Formula & Space group & Case & Functional & Remark & C$_{Q}$(⁹¹Zr) [MHz] \\
\hline
monoclinic ZrO2 & P21/c & F on O's site, charge 0, spin 1/2, on the O site with 3 Zr at a mean 2.09 Å, about C1 symmetry, nucleus: Zr with 7 O at 2.06 to 2.29 Å, 5.73 Å from the atom with the most spin & r2SCAN on HSE06 geometries & not checked against measurements & -24.1 \\